{"formula": "4H-silicon carbide", "case": "Ti-for-Si substitution, 4H polytype, charge -1, spin 1/2, on the quasi-cubic site of Si, about C1 symmetry", "xc": "PBEsol on HSE06 geometries", "remark": "not fully relaxed; sensitive to the k-mesh", "summed spin population Σρ(C) [electrons]": 0.17, "summed spin population Σρ(Si) [electrons]": 0.28, "summed spin population Σρ(Ti) [electrons]": 0.55}
{"formula": "beta-silicon nitride", "sg": "P6₃/m", "case": "vacant N site paired with a C-for-N substitution, charge -1, spin 1/2, on the N site with 3 Si at a mean 1.73 Å and the N site with 3 Si at a mean 1.74 Å, about Cs symmetry", "xc": "DD-PBE0 on HSE06 geometries", "summed spin population Σρ(C) [electrons]": 0.01, "summed spin population Σρ(N) [electrons]": 0.29, "summed spin population Σρ(Si) [electrons]": 0.70}
{"formula": "quartz (silica)", "sg": "P3₂21", "case": "vacant O site paired with a C-for-Si substitution, charge +1, spin 1/2, about C1 symmetry", "xc": "HSE06", "remark": "this charge is never the stable one", "summed spin population Σρ(C) [electrons]": 0.02, "summed spin population Σρ(O) [electrons]": 0.27, "summed spin population Σρ(Si) [electrons]": 0.71}
{"formula": "diamond cubic silicon", "sg": "Fd3̄m", "case": "substitutional Zn atom paired with a substitutional C atom, charge 0, spin 1, about C3v symmetry", "xc": "r2SCAN on HSE06 geometries", "summed spin population Σρ(C) [electrons]": 0.02, "summed spin population Σρ(Si) [electrons]": 1.78, "summed spin population Σρ(Zn) [electrons]": 0.20}